Simulation summary

Within DFT-r2SCAN, Gd2Fe2I [P63/mmc, hexagonal] is found to have a density of states at the Fermi level of 0.68 per eV per atom.
WMn2 [P63/mmc, hexagonal] was studied in DFT-r2SCAN, where its density of states at the Fermi level equals 0.68 per eV per atom.